Simulation summary

At the r2SCAN level, MoRu<sub>2</sub>Cu [P4/mmm, #123] shows a computed band gap E<sub>g</sub> of 0.00 eV. According to HSE06+D3(BJ), C4S6 [P21/c] has a formation energy per atom of 0.23 eV per atom. According to r2SCAN, Ga2Al5As5Bi2 [R3m] has a D(E) averaged from about 0.4 eV below to about 0.4 eV above E<sub>F</sub> of 0.067 states/eV per atom. According to r2SCAN, FeZn5 [R32] (remark: not the ground state) has a D(E) averaged from about 0.2 eV below to about 0.2 eV above E<sub>F</sub> of 0.386 states/eV per atom, a spin polarisation near the Fermi level of -43.79 % and a maximum spin magnetic moment on a single atom of 2.740 μB.